amorphous In-Zn oxide (In:Zn = 1:2), Zn atom (neighbours O at 1.96, 2.04, 2.08 and 2.09 Å; H at 1.73 Å; nearest metal Zn at 2.60 Å; 1.73 Å from the defect) at interstitial H (charge -1; as H on metal; nearest metals Zn at 1.7 Å, Zn at 1.7 Å, Zn at 1.8 Å, Zn at 2.8 Å and In at 3.2 Å) | r2SCAN (remark: not checked against measurements; a learned potential made the glass; it may ionize in a larger cell; usually not the lowest form at this charge; without the cell's charged background, about 0.2 eV higher per unit of positive charge; with the core hole its sign may differ) | initial-state Zn 1s core-level shift (CLS) from the mean Zn binding energy in the defect-free film -0.06 eV | Zn 1s BE shift (initial state only, same atom, defective minus pristine) -0.04 eV
amorphous indium gallium zinc oxide with an atomic ratio of In:Ga:Zn = 4:1:1, Zn atom (neighbours O at 1.92, 1.93, 1.99 and 2.01 Å; nearest metal Zn at 2.94 Å), defect-free, quenched sample 1 | r2SCAN (remark: not checked against measurements; a learned potential made the glass) | initial-state Zn 1s core-level shift (CLS) from the mean Zn binding energy in the defect-free film -0.28 eV
amorphous InGaZnO4, Zn atom (bonded to 4 O; 3.67 Å from the defect) at an O vacancy (charge +2; the missing O was bonded to 2 In and 2 Zn; nearest metals Zn at 2.2 Å, In at 2.4 Å, In at 2.4 Å, Ga at 3.0 Å and Zn at 3.5 Å) | r2SCAN (remark: not checked against measurements; a learned potential made the glass; includes a lasting rearrangement of the glass; without the cell's charged background, about 0.2 eV higher per unit of positive charge; with the core hole its sign may differ) | initial-state Zn 1s core-level shift (CLS) from the mean Zn binding energy in the defect-free film -0.28 eV | Zn 1s BE shift (initial state only, same atom, defective minus pristine) -0.15 eV
amorphous Ga-Zn oxide (Ga:Zn = 1:2), Zn atom (bonded to 4 O; 3.38 Å from the defect) at interstitial H (charge -1; as a hydroxyl; nearest metals Ga at 2.3 Å, Zn at 2.3 Å, Zn at 2.4 Å, Zn at 2.6 Å and Zn at 2.7 Å) | r2SCAN (remark: not checked against measurements; a learned potential made the glass; metals trap two of the electrons, and in HSE06 such forms are almost never as stable as charge +1; includes a lasting rearrangement of the glass; without the cell's charged background, about 0.2 eV higher per unit of positive charge; with the core hole its sign may differ) | initial-state Zn 1s core-level shift (CLS) from the mean Zn binding energy in the defect-free film 0.10 eV | Zn 1s BE shift (initial state only, same atom, defective minus pristine) -0.03 eV
In-Zn-O in the amorphous phase (In:Zn at. ratio 1:3), Zn atom (neighbours O at 1.90, 1.93 and 2.11 Å; H at 1.55 Å; nearest metal Zn at 2.55 Å; 1.55 Å from the defect) at an O vacancy holding one H (charge -1; as H on metal; the missing O was bonded to 1 In and 3 Zn; nearest metals Zn at 1.5 Å, Zn at 2.0 Å, Zn at 2.1 Å, In at 2.1 Å and In at 3.5 Å) | r2SCAN (remark: not checked against measurements; a learned potential made the glass; it may ionize in a larger cell; metals trap two of the electrons, and in HSE06 such forms are almost never as stable as charge +1; without the cell's charged background, about 0.2 eV higher per unit of positive charge; with the core hole its sign may differ) | initial-state Zn 1s core-level shift (CLS) from the mean Zn binding energy in the defect-free film 0.88 eV | Zn 1s BE shift (initial state only, same atom, defective minus pristine) 0.86 eV
amorphous indium gallium zinc oxide with an atomic ratio of In:Ga:Zn = 5:1:3, Zn atom (bonded to 4 O; to 5 O without the defect; 2.54 Å from the defect) at an O vacancy holding one H (charge +1; as H on metal; the missing O was bonded to 2 In, 1 Ga and 1 Zn; nearest metals Ga at 2.0 Å, In at 2.3 Å, In at 2.5 Å, Zn at 2.5 Å and In at 3.4 Å) | r2SCAN (remark: not checked against measurements; a learned potential made the glass; without the cell's charged background, about 0.2 eV higher per unit of positive charge; with the core hole its sign may differ) | initial-state Zn 1s core-level shift (CLS) from the mean Zn binding energy in the defect-free film 0.53 eV | Zn 1s BE shift (initial state only, same atom, defective minus pristine) 0.50 eV
amorphous In-Ga-Zn oxide (In:Ga:Zn = 2:1:1), Zn atom (bonded to 3 O; to 5 O without the defect; 2.40 Å from the defect) at an O vacancy holding one H (charge -1; as H on metal; the missing O was bonded to 2 Ga and 1 Zn; nearest metals Ga at 1.7 Å, Ga at 1.9 Å, Zn at 2.4 Å, Ga at 2.6 Å and Ga at 3.7 Å) | r2SCAN (remark: not checked against measurements; a learned potential made the glass; the structure isn't a minimum in HSE06; metals trap two of the electrons, and in HSE06 such forms are almost never as stable as charge +1; without the cell's charged background, about 0.2 eV higher per unit of positive charge; with the core hole its sign may differ) | initial-state Zn 1s core-level shift (CLS) from the mean Zn binding energy in the defect-free film 1.14 eV | Zn 1s BE shift (initial state only, same atom, defective minus pristine) 0.85 eV
amorphous indium gallium zinc oxide with an atomic ratio of In:Ga:Zn = 1:1:4, Zn atom (bonded to 4 O; 3.80 Å from the defect) at an O vacancy holding one H (charge +1; as H on metal; the missing O was bonded to 1 In and 3 Zn; nearest metals Zn at 1.9 Å, Zn at 1.9 Å, Zn at 1.9 Å, In at 2.4 Å and Zn at 3.4 Å) | r2SCAN (remark: not checked against measurements; a learned potential made the glass; without the cell's charged background, about 0.2 eV higher per unit of positive charge; with the core hole its sign may differ) | initial-state Zn 1s core-level shift (CLS) from the mean Zn binding energy in the defect-free film 0.19 eV | Zn 1s BE shift (initial state only, same atom, defective minus pristine) 0.04 eV
In-Zn-O in the amorphous phase (In:Zn at. ratio 1:1), Zn atom (bonded to 4 O; 3.68 Å from the defect) at an O vacancy holding one H (charge -1; as H on metal; the missing O was bonded to 1 In and 3 Zn; nearest metals Zn at 1.8 Å, Zn at 2.1 Å, In at 2.2 Å, Zn at 2.4 Å and Zn at 3.3 Å) | r2SCAN (remark: not checked against measurements; a learned potential made the glass; it may ionize in a larger cell; metals trap two of the electrons, and in HSE06 such forms are almost never as stable as charge +1; without the cell's charged background, about 0.2 eV higher per unit of positive charge; with the core hole its sign may differ) | initial-state Zn 1s core-level shift (CLS) from the mean Zn binding energy in the defect-free film -0.13 eV | Zn 1s BE shift (initial state only, same atom, defective minus pristine) 0.06 eV
amorphous indium gallium zinc oxide with an atomic ratio of In:Ga:Zn = 1:1:2, Zn atom (bonded to 4 O; 3.92 Å from the defect) at interstitial H (charge -1; as a hydroxyl; nearest metals Zn at 2.3 Å, Zn at 2.4 Å, In at 2.5 Å, Zn at 2.8 Å and Zn at 3.1 Å) | r2SCAN (remark: not checked against measurements; a learned potential made the glass; metals trap two of the electrons, and in HSE06 such forms are almost never as stable as charge +1; without the cell's charged background, about 0.2 eV higher per unit of positive charge; with the core hole its sign may differ) | initial-state Zn 1s core-level shift (CLS) from the mean Zn binding energy in the defect-free film -0.11 eV | Zn 1s BE shift (initial state only, same atom, defective minus pristine) -0.36 eV
In-Zn-O in the amorphous phase (In:Zn at. ratio 2:1), Zn atom (bonded to 4 O; 3.67 Å from the defect) at interstitial H (charge -1; as H on metal; nearest metals In at 1.9 Å, In at 1.9 Å, In at 3.0 Å, In at 3.1 Å and In at 3.4 Å) | r2SCAN (remark: not checked against measurements; a learned potential made the glass; the structure isn't a minimum in HSE06; usually not the lowest form at this charge; without the cell's charged background, about 0.2 eV higher per unit of positive charge; with the core hole its sign may differ) | initial-state Zn 1s core-level shift (CLS) from the mean Zn binding energy in the defect-free film -0.18 eV | Zn 1s BE shift (initial state only, same atom, defective minus pristine) -0.05 eV
amorphous In-Ga-Zn oxide (In:Ga:Zn = 5:1:6), Zn atom (bonded to 4 O; 3.79 Å from the defect) at interstitial H (charge -1; as H on metal; nearest metals In at 2.1 Å, In at 2.2 Å, In at 2.2 Å, In at 2.9 Å and Zn at 2.9 Å) | r2SCAN (remark: not checked against measurements; a learned potential made the glass; usually not the lowest form at this charge; without the cell's charged background, about 0.2 eV higher per unit of positive charge; with the core hole its sign may differ) | initial-state Zn 1s core-level shift (CLS) from the mean Zn binding energy in the defect-free film -0.15 eV | Zn 1s BE shift (initial state only, same atom, defective minus pristine) -0.04 eV